Simulation summary

formula & system & theory & remark & O K-edge onset energy (σ = 0.25 Mb) [eV] & spectral centroid E_c of the oxygen K-edge absorption in the range 528 to 548 eV [eV] & energy position of peak 1 of 2 in the O K-edge X-ray absorption near-edge structure [eV] & hν at the 2nd of 2 O K-edge absorption maxima [eV] \\
\hline
amorphous InGaZnO4 of low density (5.53 g/cm³) & O atom (neighbours Ga at 1.85 Å (which has 4 O), Zn at 1.87 Å (3 O), Ga at 2.13 Å (5 O), In at 2.28 Å (6 O)), defect-free, quenched sample 3, 1 eV broadening, energy scale calibrated to ZnO's measured peak & r²SCAN with half a core hole & such values missed their lab check; a learned potential made the glass & 532.79 & 539.19 & 534.5 & 538.8 \\